Calculated properties

[r2SCAN meta-GGA] TaAu3 (I4/mmm): principal plasma energy ratio ħω_p,mid/ħω_p,max = 1, flat-surface solar absorptance = 46 %, light transmittance τ_v of a layer of thickness 10 nm under daylight illumination = 27 %, −ε_1/ε_2 at 633 nm = 0.00, reflectance at 633 nm = 52 %, polarization-dependent reflectance difference (633 nm) = 5 points
[r2SCAN meta-GGA] orthorhombic In9Ag4Y11 (Cmmm, orthorhombic): theoretical E_gap = 0.0 eV
[HSE06 hybrid DFT] monoclinic Ca6SeS5 (C2/m, monoclinic): enthalpy of formation = -2.3 eV/atom
[HSE06 hybrid DFT] rhombohedral NiGeB2O6 (R-3, rhombohedral): phonon mean free path at which the normalized cumulative κ_L reaches 0.5 (BTE with HSE06, T = 300 K) = 50.0 nm, Γ_4ph/Γ_total of heat-carrying modes (300 K, BTE, HSE06) = 3.5 %
[r2SCAN meta-GGA] anti-NiAs-type NbN: principal plasma energy ratio ħω_p,mid/ħω_p,max = 0.84, flat-surface solar absorptance = 56 %, light transmittance τ_v of a layer of thickness 10 nm under daylight illumination = 24 %, −ε_1/ε_2 at 633 nm = 0.00, reflectance at 633 nm = 45 %, polarization-dependent reflectance difference (633 nm) = 17 points
[r2SCAN+U] Li4Ni3Ti5O16 (P21) (remark: the magnetic order is undecided): largest local moment = 1.67 μ_B, μ_0M = 0.16 T, ferromagnetic stabilization energy relative to the lowest competing magnetic order = 0.0 meV per magnetic atom
[HSE06 hybrid DFT] orthorhombic AlMg2AgS4 (Pmn2_1, orthorhombic), temperature: 300: BTE-predicted c-direction phonon thermal conductivity κ_ph at room temperature in HSE06 = 3.11 W/(m K)
[r2SCAN meta-GGA] Hf2Mn (Fd-3m), (100) surface: work function Φ = 3.7 eV